Computed values

orthorhombic CoICl (space group Pna2₁)
functional: r2SCAN+U
mean atomic volume: 33.8 A^3/atom